Task: estimate the r2SCAN result for orthorhombic Mg5TiIr6 (Immm) (remark: metallic, and in good metals electrons carry most of the heat).
Answer: bulk/shear modulus ratio 1.92, speed of longitudinal sound waves 4.82 km s⁻¹, transverse sound velocity 2.68 km s⁻¹, mean sound speed 2.98 km s⁻¹, Debye temperature 362 K and κL,min 0.94 W m⁻¹ K⁻¹

Task: estimate the r2SCAN result for cubic Ti4Co7Ge6 (Im-3m) (remark: metallic, and in good metals electrons carry most of the heat).
Answer: bulk/shear modulus ratio 1.62, speed of longitudinal sound waves 6.36 km s⁻¹, transverse sound velocity 3.70 km s⁻¹, mean sound speed 4.10 km s⁻¹, Debye temperature 520 K and κL,min 1.4 W m⁻¹ K⁻¹